Calculated properties

adsorbate-free m-HfO2(001), etch step *HfF2 + HF(g) → *HfF2-F + H (on 1 O), where F is shared with Hf (HF splitting its H-F bond; once the site has reacted with 2 HF), 1.06 nm² slab cell by RPBE//r2SCAN+rVV10 (remark: not checked against measurements; the surface is metastable, as it has a lower form) → pre-reaction adsorption energy, negative for a bound state -0.06 eV
OH-terminated amorphous SiO2 (4.1 OH nm⁻²), band of the Si-O stretch of OH bonded to Si (the lower in wavenumber of 2 such; 2 modes per cell) at the reacting site after the step O-H* + Si(nPr)(OMe)3 → O-Si(OMe)3* + C3H8, 1.5 nm² per periodic cell by rev-vdW-DF2 (remark: one small patch, and a learned potential made the glass; the product may have lower forms) → mean bond distance of the stretching bonds 1.637 angstrom